Calculated properties

compound & case & theory & remark & theoretical mean energy of the Bi p level in the gap (above the valence band edge) [eV] & theoretical bottom of the Bi p level in the gap (above the valence band edge) [eV] & theoretical top of the Bi p level in the gap (above the valence band edge) [eV] & occupied fraction of the Bi p-like level inside the energy gap [%] & share on Bi of the Bi p level in the gap [%] \\
\hline
4H-SiC (P63mc) with a substitutional Bi concentration of 1.0×10²¹/cm³ (2.08% of C lattice sites) & neutral dopants periodically arranged on hexagonal sites (4 Si neighbors, symmetry 3m), undoped lattice constants from r2SCAN, SOC omitted & HSE06 on r²SCAN geometries & not checked against measurements; another form is close in energy, and other methods may prefer it; the valence band edge is ill-defined & 0.18 & 0.09 & 0.31 & 100 & 29 \\